formula; symmetry; case; theory; remark; substitutional energy [eV]
ZrAuGa2; P4/mmm; Li substituting for Ga, 1 in 16; PET-OMAD-S (machine-learned potential); -; 0.32
Mg3Ga; Pmmn; tin incorporated on the gallium sublattice, 1 out of 8; DFT (LDA); doubtful: it includes the strain energy of another functional's geometry; 0.07